Computed values

Au3Ag2In [P-6m2] by MS-PBEl => E_f 0.02 eV/atom
NiSi2P3 [#44] by DFT-PBEsol => E_f -0.31 eV/atom
ordered In0.5Al1.5Ru [#123] by OFR2 => E_f -0.41 eV/atom
La2ScAg3 intermetallic [#123] by PET-OMat-S (machine-learned potential) => E_f -0.25 eV/atom
KZrSbO5 [#15] by r2SCAN+D3(BJ)-ATM (remark: doubtful: it includes the strain energy of another functional's geometry) => E_f -2.40 eV/atom
wurtz-stannite Cu2CdSiS4 by hybrid DFT (HSE06) => E_f -0.67 eV/atom
In2Ga2As3Sb [#156] by PET-OMat-S (machine-learned potential) => E_f -0.18 eV/atom
Nb2Sn intermetallic [#65] by r2SCAN+rVV10 => E_f -0.16 eV/atom
Li2HgSiS3Se [#8] by DFT (r2SCAN) => E_f -0.96 eV/atom
potassium lithium oxide (KLiO) [#216] by hybrid DFT (HSE06) => E_f -1.02 eV/atom
TaW5Li4 [Cmmm] by r2SCAN+D3(BJ) => E_f 0.61 eV/atom
HgAl2Se2Te2 [#5] by DFT-PBEsol => E_f -0.50 eV/atom